Relaxed structures from a DFT study of these cases:
- Al on Ga's site with added H near the interface of amorphous Al2O3 on β-Ga2O3(-201)
- Al on Ga's site near the interface of amorphous Al2O3 on β-Ga2O3(-201)

They can include metastable forms and reference structures, such as a clean host or a free molecule. Learned potentials proposed many of the starting structures, and made any amorphous part.

A periodic cell (Al49Ga59O162, charge -1, net moment 1 μB), relaxed in HSE06:
270
Lattice="10.5862 0 0 0.3246 10.5813 0 0 0 25.3893" pbc="T T T"
Al 0.461 9.933 0.026
Ga 5.966 8.687 0.11
Ga 3.672 6.655 0.219
Ga 7.832 0.149 0.418
Ga 9.872 2.249 0.351
Ga 1.684 4.232 0.441
O 3.375 4.851 0.8
O 5.446 6.943 0.754
O 7.609 9.076 1.006
O 0.985 2.661 1.062
O 6.205 4.016 1.149
O 0.401 5.515 1.053
O 4.763 9.956 1.089
O 9.591 0.467 1.163
O 6.651 1.438 1.244
O 3.883 1.907 1.231
O 8.393 6.134 1.154
O 2.607 7.695 1.277
O 10.489 8.497 1.303
O 1.843 10.426 1.31
O 8.809 3.387 1.397
Ga 6.449 5.89 2.007
Ga 4.337 3.763 2.079
Ga 2.072 1.602 2.23
Ga 1.039 7.193 2.249
Ga 8.687 8.03 2.18
Ga 3.213 9.276 2.162
Ga 5.063 0.795 2.416
Ga 7.267 2.903 2.477
Ga 9.374 4.95 2.477
Ga 10.841 10.111 2.627
O 2.753 3.218 3.138
O 4.931 5.317 3.1
O 7.111 7.369 3.128
O 3.312 0.386 3.292
O 5.503 2.525 3.328
O 9.894 6.719 3.253
O 7.664 4.638 3.355
O 2.076 6.03 3.421
O 4.287 8.185 3.409
O 1.484 8.833 3.407
O 9.248 9.458 3.434
O 0.617 1.084 3.47
O 6.455 10.254 3.498
O 8.325 1.765 3.59
O 10.522 3.927 3.558
Ga 3.786 6.495 3.963
Ga 5.985 8.535 4.017
Ga 1.658 4.36 4.072
Ga 7.789 0.105 4.16
Ga 10.005 2.268 4.156
Ga 9.76 6.878 5.134
Ga 3.199 0.516 5.158
Ga 5.381 2.645 5.196
Ga 7.564 4.766 5.211
Ga 1.387 8.949 5.253
O 4.9 0.954 5.714
O 7.08 3.077 5.748
O 9.271 5.202 5.726
O 0.857 7.272 5.74
O 3.074 9.426 5.748
O 1.499 4.481 5.939
O 3.674 6.6 5.871
O 5.869 8.705 5.902
O 7.692 0.255 6
O 2.07 1.704 5.98
O 9.876 2.385 6.003
O 4.231 3.834 5.958
O 6.417 5.956 5.963
O 8.62 8.05 5.963
O 10.801 10.16 5.992
Ga 4.104 8.348 6.948
Ga 0.508 1.128 6.994
Ga 8.108 2.027 7.02
Ga 2.683 3.249 6.982
Ga 10.293 4.141 6.995
Ga 4.856 5.38 6.956
Ga 1.905 6.229 6.964
Ga 7.058 7.488 6.966
Ga 9.241 9.585 6.994
Ga 6.258 10.481 6.981
O 9.318 0.778 8.013
O 6.545 1.446 8.009
O 0.92 2.898 8.003
O 8.731 3.575 8.018
O 3.105 5.025 8.005
O 0.352 5.661 8.012
O 5.279 7.128 7.993
O 2.53 7.779 7.959
O 7.464 9.23 7.999
O 4.716 9.89 7.987
O 1.54 0.057 8.241
O 3.72 2.191 8.229
O 5.896 4.319 8.225
O 8.087 6.429 8.235
O 10.279 8.528 8.242
Ga 3.239 0.503 8.768
Ga 5.404 2.646 8.798
Ga 7.579 4.763 8.812
Ga 9.783 6.851 8.797
Ga 1.395 8.949 8.799
Ga 9.203 0.905 9.866
Ga 0.8 3.037 9.859
Ga 2.982 5.167 9.876
Ga 5.16 7.252 9.861
Ga 7.357 9.354 9.858
O 0.313 1.352 10.422
O 2.492 3.479 10.428
O 4.686 5.574 10.441
O 6.854 7.686 10.445
O 9.046 9.803 10.43
O 3.126 0.618 10.64
O 6.19 10.553 10.631
O 8.049 2.1 10.657
O 5.299 2.763 10.669
O 10.234 4.234 10.651
O 7.484 4.891 10.687
O 1.879 6.374 10.733
O 9.685 6.987 10.674
O 3.971 8.388 10.684
O 1.298 9.048 10.667
Ga 1.362 0.265 11.631
Ga 6.48 1.518 11.648
Ga 4.638 9.959 11.62
Ga 3.538 2.411 11.673
Ga 8.675 3.655 11.66
Ga 5.703 4.527 11.718
Ga 0.28 5.767 11.681
Ga 7.893 6.628 11.72
Al 2.449 7.883 11.694
Ga 10.101 8.729 11.668
O 1.991 1.797 12.648
O 10.706 10.288 12.629
O 4.73 1.172 12.725
O 6.933 3.301 12.748
O 4.126 3.967 12.676
O 6.318 6.072 12.717
O 8.539 8.172 12.674
O 2.856 9.556 12.672
O 9.127 5.425 12.784
O 0.739 7.559 12.787
O 7.516 0.448 12.855
O 9.713 2.585 12.851
O 1.294 4.682 12.871
O 3.436 6.877 12.937
O 5.679 8.918 12.851
Ga 9.217 0.903 13.344
Ga 0.828 2.997 13.388
Ga 2.963 5.173 13.446
Ga 7.37 9.348 13.412
Ga 5.142 7.276 13.455
Al 2.792 9.725 14.434
Al 4.67 1.211 14.521
Al 6.89 3.381 14.538
Al 9.146 5.497 14.598
Al 0.571 7.649 14.594
O 4.444 10.156 14.945
O 6.296 1.762 15.009
O 1.298 0.238 15.149
O 8.547 3.879 15.086
O 0.193 5.985 15.119
O 9.088 0.981 15.186
O 0.742 2.904 15.219
O 5.671 4.527 15.218
O 2.166 8.238 15.172
O 2.883 5.051 15.259
O 8.022 6.677 15.325
O 5.341 7.374 15.307
O 7.269 9.489 15.257
O 3.53 2.307 15.367
O 9.992 8.757 15.401
Al 6.438 6.072 15.912
Al 1.859 1.707 16.004
Al 7.314 0.671 16.108
Al 4.062 3.902 16.098
Al 9.65 2.73 16.207
Al 5.567 9.053 16.16
Al 10.504 10.357 16.168
Al 1.371 5.167 16.443
Al 8.461 8.297 16.422
Al 2.338 8.317 16.97
O 5.643 0.123 17.058
O 0.11 1.373 17.121
O 7.979 2.255 17.067
O 10.496 4.175 17.181
O 8.722 10.206 17.233
O 6.753 8.082 17.337
O 3.95 9.046 17.258
O 2.666 4.194 17.429
O 6.923 5.255 17.392
O 1.506 6.789 17.351
O 2.603 1.03 17.544
O 1.036 9.46 17.455
O 5.097 3.52 17.67
O 9.309 7.197 17.706
Al 4.092 0.136 17.908
Al 6.975 3.406 18.079
Al 1.075 0.428 18.282
Al 8.201 5.953 18.355
Al 3.818 4.122 18.727
Al 0.326 7.422 18.689
Al 7.794 0.543 18.809
Al 10.218 4.113 18.91
O 8.466 4.263 18.965
Al 6.63 8.277 19.107
O 6.625 1.919 19.162
O 10.701 5.75 19.555
O 2.108 7.912 19.621
O 4.364 0.445 19.656
O 4.172 5.567 19.664
O 7.479 6.81 19.718
O 4.925 8.345 19.703
O 7.549 9.637 19.698
O 9.139 0.69 19.885
O 0.457 2.881 19.856
O 10.304 8.588 19.918
O 1.161 0.18 19.951
O 3.478 2.943 19.997
Al 3.611 7.183 20.114
Al 5.213 2.069 20.272
Al 1.931 3.071 20.818
Al 1.23 9.109 20.841
Al 4.413 9.716 20.788
Al 10.52 1.278 20.902
Al 9.058 9.611 20.862
O 5.802 3.719 20.966
Al 5.025 5.3 21.341
Al 0.318 5.82 21.304
Al 7.983 6.499 21.392
O 1.659 4.66 21.665
O 9.231 5.236 21.827
O 4.094 6.867 21.793
O 2.916 9.43 21.758
O 8.646 8.033 21.916
O 10.597 10.242 21.91
O 5.401 1.473 21.963
O 1.562 1.828 21.952
O 0.9 7.32 21.996
O 6.405 6.241 22.069
O 5.548 9.321 22.067
O 9.488 2.209 22.232
O 8.144 10.546 22.314
Al 6.16 0.069 22.741
Al 5.601 3.131 22.76
O 4.281 4.407 22.759
Al 5.482 7.652 22.817
Al 8.881 3.732 22.898
Al 9.26 0.645 23.215
Al 2.641 4.758 23.168
O 7.184 3.69 23.484
Al 3.102 9.413 23.551
Al 1.729 1.72 23.676
Al 0.976 7.37 23.729
Al 8.625 8.295 23.666
O 6.916 7.971 23.973
O 3.049 0.534 24.092
O 2.05 3.408 24.141
O 2.196 6.139 24.198
O 9.863 7.041 24.23
O 4.269 8.169 24.168
O 0.233 1.023 24.349
O 1.525 8.952 24.251
O 5.268 2.41 24.399
O 9.74 4.156 24.395
O 9.418 9.725 24.391
O 6.188 10.496 24.487
O 8.261 1.665 24.668
Al 4.487 0.964 25.145
Al 6.814 2.868 25.148
Al 9.584 5.657 25.294

A periodic cell (Al49Ga59HO162, charge +1), relaxed in r2SCAN:
271
Lattice="10.5862 0 0 0.3246 10.5813 0 0 0 25.3893" pbc="T T T"
Al 0.46 9.932 0.023
Ga 5.971 8.676 0.123
Ga 3.679 6.653 0.21
Ga 9.881 2.252 0.341
Ga 7.829 0.138 0.415
Ga 1.69 4.232 0.437
O 3.377 4.853 0.827
O 5.447 6.938 0.789
O 7.602 9.074 1.042
O 0.984 2.671 1.092
O 0.396 5.51 1.076
O 4.764 9.946 1.105
O 9.592 0.464 1.179
O 3.882 1.907 1.238
O 6.208 4.012 1.161
O 8.389 6.128 1.163
O 6.653 1.425 1.267
O 2.612 7.683 1.286
O 10.486 8.485 1.31
O 1.849 10.424 1.314
O 8.82 3.376 1.414
Ga 6.46 5.875 2.013
Ga 4.342 3.754 2.082
Ga 2.08 1.596 2.226
Ga 1.038 7.176 2.236
Ga 8.692 8.017 2.181
Ga 3.214 9.27 2.155
Ga 5.074 0.784 2.409
Ga 7.275 2.886 2.476
Ga 9.39 4.935 2.47
Ga 10.842 10.105 2.624
O 4.944 5.299 3.13
O 2.771 3.199 3.173
O 7.125 7.35 3.158
O 3.32 0.38 3.295
O 5.509 2.515 3.336
O 9.898 6.706 3.261
O 7.675 4.625 3.355
O 2.066 6.025 3.433
O 4.282 8.188 3.421
O 1.487 8.823 3.405
O 0.635 1.065 3.495
O 9.263 9.436 3.462
O 6.453 10.255 3.518
O 8.325 1.76 3.61
O 10.521 3.925 3.583
Ga 3.782 6.49 3.935
Ga 5.988 8.53 3.996
Ga 10.014 2.254 4.146
Ga 1.664 4.348 4.069
Ga 7.797 0.092 4.154
Ga 3.189 0.524 5.142
Ga 9.768 6.874 5.124
Ga 5.382 2.63 5.187
Ga 7.575 4.75 5.194
Ga 1.375 8.955 5.237
O 4.885 0.952 5.738
O 9.267 5.21 5.745
O 7.07 3.077 5.766
O 0.853 7.283 5.762
O 3.056 9.44 5.758
O 4.223 3.821 5.942
O 1.497 4.486 5.941
O 6.421 5.947 5.923
O 3.666 6.599 5.855
O 5.865 8.704 5.89
O 7.683 0.251 6.002
O 2.065 1.709 5.975
O 9.873 2.384 5.999
O 8.627 8.051 5.953
O 10.793 10.162 5.989
Ga 4.86 5.359 6.897
Ga 7.073 7.478 6.915
Ga 4.097 8.348 6.902
Ga 0.504 1.129 6.981
Ga 8.106 2.017 7.008
Ga 2.678 3.247 6.978
Ga 10.299 4.138 6.98
Ga 1.909 6.228 6.955
Ga 9.236 9.588 6.99
Ga 6.255 10.472 6.973
O 5.291 7.103 7.904
O 9.314 0.77 8.004
O 6.546 1.434 8.024
O 0.921 2.896 7.993
O 8.745 3.556 8.022
O 3.11 5.027 7.992
O 0.359 5.655 8.025
O 2.559 7.769 7.986
O 7.452 9.219 7.994
O 4.72 9.857 8.006
O 1.538 0.059 8.23
O 3.719 2.192 8.227
O 5.895 4.327 8.215
O 8.071 6.425 8.228
O 10.271 8.526 8.237
Ga 3.243 0.5 8.744
Ga 5.405 2.649 8.79
Ga 7.593 4.742 8.797
Ga 9.774 6.846 8.786
Ga 1.388 8.948 8.771
Ga 5.273 7.112 9.708
Ga 0.773 3.043 9.842
Ga 7.32 9.378 9.849
Ga 9.183 0.914 9.851
Ga 2.947 5.185 9.855
O 0.298 1.354 10.396
O 2.467 3.495 10.403
O 4.666 5.558 10.421
O 6.843 7.689 10.427
O 9.019 9.811 10.411
O 3.114 0.607 10.621
O 8.032 2.125 10.623
O 10.2 4.243 10.616
O 1.324 9.047 10.647
O 6.166 10.575 10.646
O 5.278 2.769 10.665
O 7.46 4.904 10.673
O 1.852 6.383 10.732
O 9.673 7 10.665
O 4.073 8.274 10.723
H 4.606 8.001 11.492
Ga 1.339 0.276 11.603
Ga 6.497 1.553 11.645
Ga 3.506 2.463 11.658
Ga 8.662 3.663 11.66
Ga 5.692 4.527 11.718
Ga 0.246 5.75 11.666
Ga 7.878 6.628 11.721
Ga 10.056 8.74 11.655
Ga 4.636 10.147 11.741
Al 2.326 7.869 11.76
O 1.977 1.805 12.617
O 2.87 9.554 12.649
O 10.693 10.287 12.6
O 4.708 1.205 12.742
O 6.921 3.305 12.738
O 4.108 3.987 12.666
O 6.287 6.085 12.702
O 8.506 8.178 12.66
O 7.498 0.441 12.832
O 9.703 2.573 12.821
O 1.277 4.678 12.845
O 9.11 5.428 12.767
O 0.723 7.579 12.789
O 5.633 8.874 12.813
O 3.431 6.887 12.923
Ga 9.203 0.895 13.348
Ga 0.81 2.993 13.391
Ga 7.334 9.346 13.416
Ga 2.935 5.177 13.451
Ga 5.129 7.236 13.558
Al 2.78 9.74 14.436
Al 6.883 3.398 14.546
Al 4.658 1.228 14.561
Al 9.131 5.511 14.599
Al 0.559 7.66 14.618
O 4.442 10.155 14.917
O 6.291 1.776 14.993
O 1.288 0.268 15.121
O 8.545 3.889 15.062
O 10.769 5.989 15.102
O 9.072 0.984 15.178
O 0.729 2.932 15.214
O 5.664 4.555 15.211
O 2.163 8.248 15.167
O 7.236 9.495 15.249
O 2.875 5.076 15.257
O 7.996 6.691 15.311
O 3.511 2.33 15.36
O 5.307 7.371 15.366
O 9.972 8.769 15.394
Al 1.839 1.728 16.014
Al 6.436 6.079 15.96
Al 7.297 0.695 16.119
Al 4.054 3.919 16.103
Al 9.633 2.753 16.212
Al 5.552 9.072 16.19
Al 10.486 10.368 16.176
Al 1.354 5.173 16.449
Al 8.452 8.303 16.439
O 5.62 0.156 17.041
O 7.964 2.279 17.044
Al 2.333 8.328 16.984
O 0.099 1.391 17.113
O 10.475 4.189 17.182
O 8.705 10.212 17.232
O 1.489 6.798 17.336
O 6.742 8.091 17.344
O 3.942 9.072 17.26
O 2.65 4.194 17.424
O 6.939 5.247 17.413
O 1.03 9.483 17.442
O 2.591 1.053 17.547
O 5.091 3.52 17.658
O 9.304 7.192 17.702
Al 4.079 0.163 17.927
Al 6.973 3.402 18.098
Al 1.061 0.447 18.294
Al 8.225 5.932 18.383
Al 3.81 4.116 18.725
Al 0.321 7.413 18.697
Al 7.79 0.526 18.835
Al 10.222 4.092 18.92
O 8.47 4.238 18.992
Al 6.623 8.26 19.126
O 6.622 1.904 19.161
O 10.697 5.739 19.555
O 2.101 7.903 19.609
O 4.366 0.441 19.67
O 4.174 5.56 19.659
O 7.484 6.798 19.729
O 4.918 8.336 19.713
O 7.543 9.624 19.712
O 0.474 2.858 19.848
O 9.151 0.681 19.885
O 10.297 8.579 19.923
O 1.17 0.164 19.957
O 3.488 2.933 19.995
Al 3.603 7.172 20.118
Al 5.215 2.061 20.282
Al 1.943 3.058 20.821
Al 4.41 9.708 20.8
Al 10.531 1.266 20.909
Al 1.23 9.097 20.85
Al 9.056 9.594 20.876
O 5.816 3.713 20.965
Al 5.029 5.292 21.339
Al 0.326 5.811 21.307
Al 7.986 6.487 21.405
O 1.663 4.648 21.668
O 9.242 5.23 21.841
O 4.084 6.854 21.803
O 2.911 9.415 21.768
O 8.645 8.025 21.93
O 10.6 10.231 21.923
O 5.397 1.468 21.977
O 1.573 1.813 21.956
O 0.908 7.316 21.997
O 6.405 6.231 22.08
O 5.541 9.309 22.088
O 9.498 2.202 22.236
O 8.143 10.545 22.317
Al 6.159 0.061 22.749
Al 5.609 3.129 22.763
O 4.289 4.398 22.763
Al 5.481 7.633 22.829
Al 8.893 3.727 22.898
Al 9.258 0.64 23.215
Al 2.648 4.749 23.169
O 7.194 3.697 23.491
Al 3.102 9.4 23.559
Al 1.739 1.709 23.679
Al 0.978 7.361 23.731
Al 8.625 8.281 23.68
O 6.916 7.953 23.997
O 3.055 0.521 24.103
O 2.062 3.396 24.153
O 2.19 6.12 24.218
O 9.866 7.031 24.241
O 4.265 8.146 24.193
O 1.524 8.943 24.264
O 0.237 1.02 24.361
O 5.272 2.413 24.41
O 9.756 4.133 24.414
O 9.409 9.72 24.406
O 6.202 10.491 24.506
O 8.259 1.665 24.679
Al 4.489 0.967 25.142
Al 6.822 2.876 25.144
Al 9.582 5.648 25.295

A periodic cell (Al49Ga59HO162, net moment 1 μB), relaxed in r2SCAN:
271
Lattice="10.5862 0 0 0.3246 10.5813 0 0 0 25.3893" pbc="T T T"
Al 0.457 9.93 0.023
Ga 5.967 8.677 0.119
Ga 3.677 6.652 0.211
Ga 9.876 2.25 0.341
Ga 7.825 0.141 0.412
Ga 1.688 4.23 0.441
O 3.378 4.851 0.811
O 5.446 6.938 0.775
O 7.603 9.072 1.027
O 0.981 2.665 1.079
O 0.397 5.511 1.061
O 4.762 9.95 1.091
O 9.587 0.466 1.17
O 3.881 1.907 1.23
O 6.205 4.014 1.152
O 8.385 6.128 1.151
O 6.651 1.43 1.254
O 2.607 7.69 1.271
O 10.485 8.491 1.297
O 1.845 10.427 1.303
O 8.808 3.38 1.397
Ga 6.457 5.878 2.01
Ga 4.341 3.756 2.077
Ga 2.076 1.597 2.224
Ga 1.037 7.183 2.233
Ga 8.689 8.02 2.178
Ga 3.21 9.272 2.155
Ga 5.069 0.786 2.411
Ga 7.271 2.891 2.477
Ga 9.381 4.94 2.468
Ga 10.839 10.111 2.622
O 4.941 5.302 3.118
O 7.121 7.353 3.147
O 2.764 3.205 3.155
O 9.893 6.711 3.245
O 3.316 0.38 3.286
O 5.506 2.517 3.329
O 7.669 4.63 3.353
O 2.068 6.028 3.418
O 4.285 8.187 3.407
O 1.488 8.829 3.395
O 9.258 9.441 3.45
O 0.629 1.072 3.484
O 6.454 10.252 3.506
O 8.324 1.762 3.602
O 10.519 3.925 3.566
Ga 3.784 6.491 3.938
Ga 5.987 8.529 4.007
Ga 1.659 4.353 4.063
Ga 7.794 0.095 4.158
Ga 10.01 2.259 4.152
Ga 3.188 0.525 5.141
Ga 9.748 6.887 5.115
Ga 5.38 2.639 5.186
Ga 7.567 4.766 5.2
Ga 1.37 8.964 5.233
O 4.886 0.956 5.728
O 9.267 5.215 5.737
O 0.841 7.288 5.736
O 3.056 9.44 5.747
O 7.064 3.091 5.771
O 1.495 4.49 5.933
O 3.666 6.604 5.853
O 8.609 8.061 5.945
O 5.857 8.706 5.896
O 7.68 0.263 6
O 2.057 1.713 5.962
O 9.867 2.395 6.002
O 4.229 3.832 5.95
O 6.417 5.955 5.954
O 10.786 10.173 5.977
Ga 4.857 5.377 6.923
Ga 1.899 6.24 6.921
Ga 7.064 7.491 6.946
Ga 4.093 8.352 6.907
Ga 0.501 1.132 6.986
Ga 8.105 2.028 7.013
Ga 2.677 3.24 6.963
Ga 10.289 4.146 6.989
Ga 9.235 9.591 6.985
Ga 6.252 10.483 6.976
O 9.314 0.78 8.007
O 6.542 1.451 8.019
O 0.917 2.9 7.995
O 8.725 3.576 8.026
O 3.109 5.031 7.972
O 0.375 5.655 8.03
O 5.269 7.121 7.962
O 2.538 7.768 7.962
O 7.459 9.23 7.99
O 4.719 9.866 8.005
O 1.536 0.064 8.231
O 3.713 2.196 8.229
O 8.08 6.435 8.233
O 10.272 8.53 8.232
O 5.839 4.377 8.302
Ga 3.239 0.5 8.763
Ga 5.399 2.655 8.794
Ga 7.57 4.768 8.808
Ga 9.784 6.849 8.791
Ga 1.391 8.952 8.78
Ga 0.773 3.039 9.848
Ga 2.823 5.192 9.777
Ga 5.138 7.404 9.766
Ga 7.352 9.377 9.846
Ga 9.187 0.92 9.855
O 0.296 1.361 10.422
O 2.47 3.508 10.412
O 6.823 7.704 10.428
O 9.033 9.819 10.428
O 3.112 0.647 10.638
O 8.032 2.117 10.65
O 10.214 4.254 10.634
O 4.532 5.729 10.565
O 6.169 10.569 10.612
O 5.299 2.799 10.677
O 7.446 4.891 10.695
O 1.827 6.415 10.704
O 9.655 6.999 10.671
O 3.929 8.438 10.659
O 1.269 9.076 10.655
H 4.151 6.131 11.404
Ga 1.344 0.286 11.628
Ga 6.481 1.503 11.644
Ga 4.622 9.99 11.635
Ga 3.525 2.425 11.655
Ga 8.686 3.655 11.662
Ga 0.25 5.781 11.692
Ga 7.876 6.639 11.704
Al 2.391 7.934 11.683
Ga 10.077 8.746 11.661
Ga 5.778 4.447 11.784
O 1.991 1.81 12.648
O 10.703 10.288 12.637
O 4.726 1.178 12.716
O 4.131 3.981 12.662
O 6.297 6.069 12.699
O 8.528 8.17 12.674
O 2.846 9.553 12.673
O 7.513 0.444 12.847
O 9.718 2.584 12.846
O 6.959 3.28 12.783
O 9.116 5.427 12.778
O 3.494 6.812 12.789
O 0.75 7.565 12.781
O 5.672 8.917 12.837
O 1.293 4.687 12.855
Ga 9.213 0.904 13.353
Ga 0.825 3.003 13.399
Ga 7.364 9.349 13.422
Ga 2.951 5.155 13.469
Ga 5.153 7.286 13.482
Al 2.784 9.741 14.439
Al 4.663 1.219 14.519
Al 6.902 3.375 14.582
Al 9.137 5.506 14.601
Al 0.568 7.655 14.597
O 4.442 10.161 14.937
O 6.29 1.757 15.011
O 1.292 0.26 15.142
O 8.559 3.885 15.09
O 0.19 5.986 15.108
O 9.081 0.988 15.19
O 0.748 2.938 15.23
O 5.673 4.536 15.218
O 2.179 8.233 15.157
O 2.895 5.087 15.27
O 8.004 6.686 15.314
O 5.309 7.374 15.318
O 7.256 9.489 15.261
O 3.524 2.325 15.351
O 9.987 8.761 15.394
Al 6.43 6.084 15.939
Al 1.858 1.727 16.014
Al 7.303 0.675 16.121
Al 4.068 3.907 16.102
Al 9.644 2.743 16.222
Al 5.555 9.062 16.171
Al 10.497 10.363 16.174
Al 1.353 5.163 16.448
Al 8.458 8.296 16.427
Al 2.339 8.314 16.972
O 5.639 0.128 17.064
O 0.106 1.385 17.124
O 7.966 2.266 17.059
O 10.477 4.186 17.192
O 8.719 10.202 17.235
O 1.499 6.786 17.342
O 6.737 8.069 17.333
O 3.946 9.055 17.258
O 2.649 4.174 17.419
O 6.931 5.246 17.401
O 1.039 9.468 17.444
O 2.604 1.043 17.547
O 5.091 3.513 17.666
O 9.307 7.19 17.701
Al 4.089 0.145 17.922
Al 6.972 3.401 18.1
Al 1.073 0.435 18.288
Al 8.214 5.936 18.369
Al 3.804 4.109 18.723
Al 0.324 7.416 18.693
Al 7.789 0.528 18.825
Al 10.216 4.099 18.925
O 8.463 4.246 18.99
Al 6.62 8.261 19.112
O 6.62 1.904 19.166
O 10.7 5.742 19.556
O 2.098 7.902 19.613
O 4.363 0.438 19.668
O 4.167 5.557 19.654
O 7.479 6.8 19.721
O 4.916 8.335 19.706
O 7.54 9.623 19.702
O 9.145 0.682 19.883
O 0.466 2.864 19.854
O 10.295 8.581 19.918
O 1.167 0.165 19.955
O 3.481 2.931 19.997
Al 3.601 7.171 20.112
Al 5.21 2.059 20.279
Al 1.937 3.06 20.824
Al 4.408 9.706 20.796
Al 10.526 1.266 20.904
Al 1.226 9.097 20.851
Al 9.052 9.597 20.869
O 5.81 3.713 20.96
Al 5.025 5.292 21.335
Al 0.323 5.815 21.307
Al 7.983 6.49 21.397
O 1.661 4.652 21.668
O 9.237 5.231 21.832
O 4.084 6.854 21.794
O 2.91 9.417 21.765
O 8.641 8.027 21.925
O 10.597 10.232 21.917
O 5.392 1.468 21.973
O 1.569 1.813 21.955
O 0.902 7.322 21.994
O 6.402 6.231 22.073
O 5.546 9.308 22.077
O 9.493 2.203 22.228
O 8.14 10.549 22.306
Al 6.158 0.062 22.743
Al 5.605 3.128 22.762
O 4.285 4.399 22.758
Al 5.479 7.636 22.825
Al 8.888 3.727 22.893
Al 9.255 0.641 23.213
Al 2.646 4.75 23.171
O 7.19 3.697 23.485
Al 3.099 9.403 23.557
Al 1.735 1.71 23.68
Al 0.976 7.364 23.73
Al 8.623 8.279 23.677
O 6.913 7.953 23.988
O 3.054 0.523 24.097
O 2.059 3.397 24.149
O 2.19 6.127 24.206
O 9.863 7.029 24.232
O 4.264 8.152 24.18
O 1.52 8.946 24.255
O 0.233 1.018 24.352
O 5.271 2.411 24.405
O 9.754 4.137 24.4
O 9.408 9.72 24.395
O 6.2 10.491 24.495
O 8.257 1.663 24.666
Al 4.489 0.963 25.143
Al 6.82 2.874 25.146
Al 9.58 5.646 25.291
